First-principles data

Within DD-r2SCAN, substitutional B on the C site adjacent to substitutional Mg on the Si site (B_C–Mg_Si) in 4H-carborundum (P63mc) (on the quasi-cubic site of C and the quasi-cubic site of Si, net spin 1 μB at charge +2 and 2 μB at charge +1) (remark: it has rearranged away from the named sites; one charge is never the lowest (negative U); the same atoms are lower as another defect) is found to have a (+2/+1) double donor level above the valence band of 1.61 eV and a (+2/+1) double donor level below the conduction band of 1.90 eV.